DFT results

Y4Mg3In [R-3m] by DFT (r2SCAN) → Vzz(In) -0.63 ×10²¹ V/m², ηQ(In) 0.00, magnitude of e²qQ/h at the In site 11.8 MHz, frequency of the uppermost In NQR line 1.97 MHz
Y3CuAg2 [P4/mmm] by DFT (r2SCAN) → Vzz(Cu) 0.55 ×10²¹ V/m², ηQ(Cu) 0.00, magnitude of e²qQ/h at the Cu site 2.91 MHz, frequency of the uppermost Cu NQR line 1.46 MHz, Vzz(Ag) -0.52 ×10²¹ V/m², ηQ(Ag) 0.00